Simulation summary

r2SCAN run on Pb4CdSTe4 (R-3m), -0.8% biaxial strain in the (0001) plane finished: volume = 31.4 Å³/atom